Task: estimate the LAK on r2SCAN geometries result for an O atom (bonded to 2 In, 1 Ga and 1 Zn at 1.93 to 2.27 Å) in amorphous InGaZnO4 (cooled at 3 K/ps) (defect-free, quenched sample 5) (remark: such values missed their lab check; a learned potential made the glass).
Answer: ¹⁷O C_Q -2.02 MHz

Q: What does r2SCAN give for an O atom (bonded to 2 In and 2 Ga; 3.68 Å from the defect) at interstitial H (charge +1; as a hydroxyl; nearest metals Zn at 2.3 Å, In at 2.4 Å, Ga at 2.5 Å, Zn at 2.7 Å and In at 3.0 Å) in amorphous indium gallium zinc oxide with an atomic ratio of In:Ga:Zn = 4:2:3 (remark: such values missed their lab check; a learned potential made the glass; includes a lasting rearrangement of the glass)?
A: The ¹⁷O C_Q is 3.49 MHz and the asymmetry parameter of the nuclear quadrupole interaction is 0.89.

Task: estimate the r2SCAN result for an O atom (neighbours Zn at 1.85 Å (which has 4 O), In at 2.09 Å (5 O), In at 2.19 Å (4 O), Zn at 2.42 Å (4 O); 2.55 Å from the defect) at an O vacancy holding one H (charge +1; as H on metal; the missing O was bonded to 2 In and 1 Zn; nearest metals In at 1.9 Å, In at 2.2 Å, Zn at 3.0 Å, Ga at 3.2 Å and In at 3.7 Å) in amorphous indium gallium zinc oxide with an atomic ratio of In:Ga:Zn = 3:1:1 (remark: such values missed their lab check; a learned potential made the glass; includes a lasting rearrangement of the glass).
Answer: ¹⁷O C_Q 4.06 MHz and asymmetry parameter of the nuclear quadrupole interaction 0.76

Q: What does LAK on r2SCAN geometries give for an O atom (bonded to 3 In and 1 Zn at 2.05 to 2.28 Å) in amorphous In-Zn oxide (In:Zn = 5:1) (defect-free, quenched sample 1) (remark: such values missed their lab check; a learned potential made the glass)?
A: The ¹⁷O C_Q is -2.74 MHz.

Q: What does r2SCAN give for an O atom (bonded to 3 In and 1 Ga; 2.74 Å from the defect) at an O vacancy holding one H (charge +1; as H on metal; the missing O was bonded to 3 In and 1 Ga; nearest metals Ga at 1.9 Å, In at 2.2 Å, In at 2.5 Å, In at 2.8 Å and In at 3.2 Å) in a-InGaO (In:Ga = 1:1) (remark: such values missed their lab check; a learned potential made the glass)?
A: The ¹⁷O C_Q is -1.38 MHz and the asymmetry parameter of the nuclear quadrupole interaction is 0.86.

Task: estimate the HSE06 on r2SCAN geometries result for an O atom (bonded to 1 Ga and 2 Zn; 2.77 Å from the defect) at interstitial H (charge -1; as H on metal; nearest metals Zn at 1.7 Å, Zn at 1.7 Å, Zn at 2.7 Å, In at 2.9 Å and Zn at 3.0 Å) in amorphous indium gallium zinc oxide with an atomic ratio of In:Ga:Zn = 1:1:2 (remark: such values missed their lab check; a learned potential made the glass; usually not the lowest form at this charge).
Answer: ¹⁷O C_Q 4.63 MHz

Q: What does r2SCAN give for an O atom (bonded to 3 Ga; to 4 Ga without the defect; 3.63 Å from the defect) at interstitial H (charge +1; as a hydroxyl; nearest metals Ga at 2.4 Å, Ga at 2.5 Å, Ga at 3.0 Å, Ga at 3.3 Å and Ga at 3.4 Å) in amorphous Ga2O3 (remark: such values missed their lab check; a learned potential made the glass)?
A: The ¹⁷O C_Q is 3.12 MHz and the asymmetry parameter of the nuclear quadrupole interaction is 0.64.

Task: estimate the LAK on r2SCAN geometries result for an O atom (bonded to 1 In, 2 Ga and 1 Zn; 2.23 Å from the defect) at an O vacancy holding one H (charge -1; as H on metal; the missing O was bonded to 3 Ga and 1 Zn; nearest metals Ga at 2.0 Å, Ga at 2.2 Å, Ga at 2.4 Å, Zn at 2.4 Å and Ga at 3.0 Å) in amorphous indium gallium zinc oxide with an atomic ratio of In:Ga:Zn = 1:3:2 (remark: such values missed their lab check; a learned potential made the glass; it may ionize in a larger cell; metals trap two of the electrons, and in HSE06 such forms are almost never as stable as charge +1; includes a lasting rearrangement of the glass).
Answer: ¹⁷O C_Q -2.72 MHz

Task: estimate the r2SCAN with semicore states result for an O atom (bonded to 3 In at 2.07 to 2.20 Å) in amorphous indium gallium zinc oxide with an atomic ratio of In:Ga:Zn = 5:1:6 (defect-free, quenched sample 2) (remark: such values missed their lab check; a learned potential made the glass; the sign means little, as η is near 1).
Answer: ¹⁷O C_Q -2.97 MHz

Task: estimate the LAK on r2SCAN geometries result for an O atom (bonded to 2 Ga and 2 Zn; 2.75 Å from the defect) at an O vacancy holding one H (charge +1; as H on metal; the missing O was bonded to 2 Ga and 1 Zn; nearest metals Ga at 1.8 Å, Zn at 2.2 Å, Ga at 2.8 Å, Ga at 3.1 Å and Ga at 3.3 Å) in amorphous Ga-Zn oxide (Ga:Zn = 2:1) (remark: such values missed their lab check; a learned potential made the glass).
Answer: ¹⁷O C_Q -2.31 MHz

Q: What does r2SCAN give for an O atom (bonded to 4 Zn; 2.92 Å from the defect) at interstitial H (charge -1; as H on metal; nearest metals Zn at 1.7 Å, Zn at 1.7 Å, Zn at 2.5 Å, Zn at 2.7 Å and Zn at 2.8 Å) in a-InZnO (In:Zn = 1:3) (remark: such values missed their lab check; a learned potential made the glass; usually not the lowest form at this charge)?
A: The ¹⁷O C_Q is 3.20 MHz and the asymmetry parameter of the nuclear quadrupole interaction is 0.52.

Task: estimate the LAK on r2SCAN geometries result for an O atom (bonded to 3 In and 1 Zn at 2.05 to 2.28 Å) in a-InZnO (In:Zn = 2:1) (defect-free, quenched sample 1) (remark: such values missed their lab check; a learned potential made the glass).
Answer: ¹⁷O C_Q -3.36 MHz

Task: estimate the r2SCAN result for an O atom (bonded to 4 In; 2.71 Å from the defect) at an O vacancy (charge 0; the missing O was bonded to 4 In; nearest metals In at 1.8 Å, In at 2.2 Å, In at 2.3 Å, In at 2.5 Å and In at 3.7 Å) in amorphous indium gallium zinc oxide with an atomic ratio of In:Ga:Zn = 5:1:3 (remark: such values missed their lab check; a learned potential made the glass).
Answer: ¹⁷O C_Q 2.92 MHz and asymmetry parameter of the nuclear quadrupole interaction 0.38

Q: What does HSE06 on r2SCAN geometries give for an O atom (bonded to 3 In; to 4 In without the defect; 1.56 Å from the defect) at interstitial H (charge -1; as a hydroxyl; nearest metals In at 2.4 Å, In at 2.5 Å, In at 2.6 Å, In at 2.8 Å and In at 3.1 Å) in non-crystalline In2O3 (remark: such values missed their lab check; a learned potential made the glass; the structure isn't a minimum in HSE06; metals trap two of the electrons, and in HSE06 such forms are almost never as stable as charge +1; includes a lasting rearrangement of the glass)?
A: The ¹⁷O C_Q is 3.08 MHz.

Task: estimate the LAK on r2SCAN geometries result for an O atom (bonded to 2 Ga and 1 Zn; 2.65 Å from the defect) at interstitial H (charge -1; as H on metal; nearest metals Zn at 1.7 Å, Ga at 1.7 Å, Ga at 3.1 Å, Ga at 3.4 Å and Zn at 3.5 Å) in amorphous In-Ga-Zn oxide (In:Ga:Zn = 2:2:1) (remark: such values missed their lab check; a learned potential made the glass; usually not the lowest form at this charge).
Answer: ¹⁷O C_Q 4.81 MHz

Q: What does r2SCAN give for an O atom (bonded to 3 In and 1 Zn at 1.97 to 2.60 Å) in amorphous In-Ga-Zn oxide (In:Ga:Zn = 3:1:2) (defect-free, quenched sample 3) (remark: such values missed their lab check; a learned potential made the glass)?
A: The ¹⁷O C_Q is 3.04 MHz and the asymmetry parameter of the nuclear quadrupole interaction is 0.21.

Task: estimate the r2SCAN result for an O atom (bonded to 2 Ga and 1 Zn; 2.84 Å from the defect) at an O vacancy (charge 0; the missing O was bonded to 1 In, 2 Ga and 1 Zn; nearest metals In at 1.4 Å, Ga at 1.8 Å, Zn at 2.5 Å, Ga at 2.5 Å and Ga at 3.5 Å) in amorphous indium gallium zinc oxide with an atomic ratio of In:Ga:Zn = 1:2:1 (remark: such values missed their lab check; a learned potential made the glass).
Answer: ¹⁷O C_Q 5.29 MHz and asymmetry parameter of the nuclear quadrupole interaction 0.44

Task: estimate the r2SCAN result for an O atom (bonded to 3 In and 1 Zn; 2.67 Å from the defect) at an O vacancy holding one H (charge +1; as H on metal; the missing O was bonded to 3 In and 1 Ga; nearest metals Ga at 1.9 Å, In at 2.2 Å, In at 2.4 Å, In at 2.5 Å and Ga at 3.4 Å) in amorphous In-Ga-Zn oxide (In:Ga:Zn = 2:1:2) (remark: such values missed their lab check; a learned potential made the glass).
Answer: ¹⁷O C_Q 3.33 MHz and asymmetry parameter of the nuclear quadrupole interaction 0.12

Q: What does r2SCAN give for an O atom (bonded to 2 In and 2 Zn; 3.53 Å from the defect) at an O vacancy (charge 0; the missing O was bonded to 1 In and 3 Zn; nearest metals Zn at 1.5 Å, Zn at 1.7 Å, Zn at 1.7 Å, Zn at 2.7 Å and In at 3.0 Å) in a-InZnO (In:Zn = 1:1) (remark: such values missed their lab check; a learned potential made the glass; it may ionize in a larger cell; includes a lasting rearrangement of the glass; the sign means little, as η is near 1)?
A: The ¹⁷O C_Q is 1.00 MHz and the asymmetry parameter of the nuclear quadrupole interaction is 0.91.

Q: What does r2SCAN give for an O atom (bonded to 2 In and 1 Ga; 2.94 Å from the defect) at an O vacancy holding one H (charge -1; as H on metal; the missing O was bonded to 3 In; nearest metals Ga at 1.6 Å, In at 2.1 Å, In at 2.1 Å, In at 2.2 Å and In at 3.9 Å) in amorphous indium gallium zinc oxide with an atomic ratio of In:Ga:Zn = 10:1:1 (remark: such values missed their lab check; a learned potential made the glass; it may ionize in a larger cell; metals trap two of the electrons, and in HSE06 such forms are almost never as stable as charge +1)?
A: The ¹⁷O C_Q is 4.06 MHz and the asymmetry parameter of the nuclear quadrupole interaction is 0.33.

Q: What does HSE06 on r2SCAN geometries give for an O atom (bonded to 1 Ga and 2 Zn at 1.85 to 2.04 Å) in amorphous Ga-Zn oxide (Ga:Zn = 1:1) (defect-free, quenched sample 2) (remark: such values missed their lab check; a learned potential made the glass)?
A: The ¹⁷O C_Q is 4.36 MHz.

Q: What does r2SCAN give for an O atom (bonded to 4 Zn; 2.27 Å from the defect) at interstitial H (charge -1; as a hydroxyl; nearest metals Ga at 2.3 Å, Zn at 2.4 Å, Zn at 2.5 Å, Zn at 2.6 Å and Zn at 2.6 Å) in amorphous indium gallium zinc oxide with an atomic ratio of In:Ga:Zn = 1:3:6 (remark: such values missed their lab check; a learned potential made the glass; metals trap two of the electrons, and in HSE06 such forms are almost never as stable as charge +1; includes a lasting rearrangement of the glass)?
A: The ¹⁷O C_Q is 1.78 MHz and the asymmetry parameter of the nuclear quadrupole interaction is 0.15.

Q: What does HSE06 on r2SCAN geometries give for an O atom (bonded to 3 In; 2.73 Å from the defect) at an O vacancy holding two H (charge +2; as one H on metal and a hydroxyl; the missing O was bonded to 3 In; nearest metals In at 1.8 Å, In at 2.2 Å, In at 2.3 Å, In at 3.7 Å and In at 3.7 Å) in a-InGaO (In:Ga = 3:1) (remark: such values missed their lab check; a learned potential made the glass)?
A: The ¹⁷O C_Q is 6.46 MHz.

Q: What does LAK on r2SCAN geometries give for an O atom (bonded to 2 In and 1 Ga; to 2 In, 1 Ga and 1 Zn without the defect; 3.11 Å from the defect) at an O vacancy holding one H (charge -1; as H on metal; the missing O was bonded to 2 Ga and 1 Zn; nearest metals Ga at 1.7 Å, Ga at 1.9 Å, Zn at 2.4 Å, Ga at 2.6 Å and Ga at 3.7 Å) in amorphous indium gallium zinc oxide with an atomic ratio of In:Ga:Zn = 2:1:1 (remark: such values missed their lab check; a learned potential made the glass; the structure isn't a minimum in HSE06; metals trap two of the electrons, and in HSE06 such forms are almost never as stable as charge +1)?
A: The ¹⁷O C_Q is 5.12 MHz.